First-principles data

monoclinic LaAlSeS (Pm, No. 6), +1.6% biaxial strain in the (001) plane, other dimensions held; rSCAN; calculated band gap: 0.60 eV
tetragonal GaVO4 (I4_1/amd, No. 141), at 6 GPa; PBE0+SOC; calculated band gap: 4.91 eV
rhombohedral Al4P2AsSb (R3m, No. 160), +3% biaxial strain in the (0001) plane; r2SCAN50; calculated band gap: 3.27 eV
wurtzite BeO, -1.5% biaxial strain in the (11-20) plane; DFT-HSE06; calculated band gap: 9.74 eV [experiment: unstrained BeO (P63mc): band gap = 10.4 eV]